Compound  Symmetry  Theory  Result
W8Pt  I4/mmm  GGA-PBEsol  density of states N(E) averaged over approximately EF ± 0.2 eV 0.812 states/eV per atom
C4H6Se4  P2_1/c, monoclinic  r2SCAN+rVV10  volume 12.7 Å3/atom